Simulation summary

reconstruction of the clean β-phase Ga2O3 (010) face, after HCl adsorption (5.1 molecules nm⁻²), 1.37 nm² cell | r²SCAN+rVV10 (remark: a rebuilt layer, which a real surface needn't reach; from a provisional projection) | ICOHP(H-O), mean for added H bonded to 1 O -8.88 eV | mean hydrogen–oxygen bond order (ICOBI) for added hydrogen bound to 1 O 0.74
initially adsorbate-free monoclinic HfO2(001) (restructured, HF uptake of 5.7 molecules nm⁻²), 1.05 nm² cell | r²SCAN+rVV10 (remark: a rebuilt layer, which a real surface needn't reach; from a provisional projection) | ICOHP(H-O), mean for added H bonded to 1 O -9.16 eV | mean hydrogen–oxygen bond order (ICOBI) for added hydrogen bound to 1 O 0.75
initially clean α-Al2O3(0001) surface after adsorption of 7.3 HBr molecules per nm², 1.37 nm² cell | r²SCAN+rVV10 (remark: a rebuilt layer, which a real surface needn't reach; from a provisional projection) | ICOHP(H-O), mean for added H bonded to 1 O -9.07 eV | mean hydrogen–oxygen bond order (ICOBI) for added hydrogen bound to 1 O 0.76